Calculated properties

Calculations on a neutral vacancy on the Ce sublattice in CeAl2Ge2 in P-3m1 (supercell of 30 atoms) with BEEF-vdW yield a largest single-site spin moment (m_max) of 0.985 μB. Calculations on SmCuO2 in R-3m with r2SCAN yield a net magnetic moment μ of 1.25 Bohr magnetons per atom. Calculations on HfTe4 in P4/mcc with PBEsol yield an average DOS within approximately ±0.4 eV of the Fermi level of 0.301 states/eV per atom, a Hill shear modulus of 24.66 GPa, a VRH-averaged elastic modulus E of 58.00 GPa, an elastic stiffness constant C11 of 80.29 GPa, an elastic stiffness constant C12 of 16.13 GPa and an elastic stiffness constant C13 of 6.88 GPa. Calculations on Sb at the S position (site 1 of 2) in KIrS2 in R3m (on 1 of 14 sublattice sites) with r2SCAN yield a computed widest gap in the density of states around EF of 1.357 eV and a computed HOMO-LUMO gap of 0.000 eV. Calculations on Ru at the Cu position in chalcopyrite CuBSe2 (on 1 of 8 sublattice sites) with r2SCAN (remark: doubtful) yield a total magnetic moment per cell of 0.999 μB and a largest single-site spin moment (m_max) of 0.682 μB. With r2SCAN, we obtain for Co substituting for Pd in SrPdAgGe2 in I-4m2 (1 in 5) a ΔE_sub of 1.26 eV. Calculations on a neutral Mg-on-Mo antisite in MgMoF5 in C2/c (28-atom cell, from the pure elements) with PBEsol (remark: not the ground state) yield a defect formation enthalpy ΔHf of -5.42 eV. With PBEsol, we obtain for a neutral Ca self-interstitial in Ca2MgPd3Sb4 in P-4m2 (30 atoms per supercell, pure elements as reference) a defect formation enthalpy ΔHf of 0.81 eV.